First-principles data

DFT-r2SCAN predicts that Li4PmHo3Se8 (space group R-3m, no. 166) has an ab-plane hole mass of 1.9 m₀ and a hole effective mass along the c axis of 0.35 m₀.
r2SCAN+rVV10 gives Sr(SH)Br (space group P6_3mc, no. 186) an ab-plane hole mass of 3.4 m₀ and a hole effective mass along the c axis of 1.3 m₀.
DFT-r2SCAN predicts that AcCrO4Cl (space group C2/m) has a hole effective mass along the c axis of 0.72 m₀.
r2SCAN+rVV10 predicts that C4H4O6Pb (space group P2_12_12_1, no. 19) has a hole mass along the b-axis of 2.0 m₀, an effective hole mass parallel to a of 3.5 m₀ and a hole effective mass along the c axis of 45 m₀.
r2SCAN+rVV10 gives C28H34N4O4 (space group P-1, no. 2) a hole mass 22° off the bc-plane normal of 2.5 m₀ and a hole effective mass at 14° from [1−1−1] of 21 m₀.
r2SCAN+U predicts that Na4MgNi4O10 (space group P1) has a hole effective mass at 10° from [111] of 5.2 m₀, a hole effective mass at 15° from [11−1] of 14 m₀ and a hole effective mass at 8° from [1−10] of 32 m₀.
DFT-r2SCAN predicts that BaWN3 (space group P1, no. 1) has a mh* (14° from a) of 0.80 m₀, a hole mass 14° off the ab-plane normal of 1.2 m₀ and a hole mass 2° off the (010) normal of 12 m₀.
r2SCAN+rVV10 gives BiScCl6 (space group C2, no. 5) a hole mass 4° off the bc-plane normal of 2.0 m₀, an effective mass of holes at 4° to the c-axis of 3.8 m₀ and a hole mass along the b-axis of 4.0 m₀.
r2SCAN+U gives CuCoAlO4 (space group P4_122, no. 91) an ab-plane hole mass of 14 m₀ and a hole effective mass along the c axis of 2.1 m₀.
DFT-r2SCAN predicts that NaTbSeS (space group R3m, no. 160) has an ab-plane hole mass of 0.61 m₀ and a hole effective mass along the c axis of 4.2 m₀.
DFT-r2SCAN predicts that CaTiWO6 (space group P-31c, no. 163) has an ab-plane hole mass of 3.9 m₀ and a hole effective mass along the c axis of 2.5 m₀.
r2SCAN+rVV10 gives KLi2PSe4 (space group I-42m, no. 121) an ab-plane hole mass of 1.7 m₀ and a hole effective mass along the c axis of 1.4 m₀.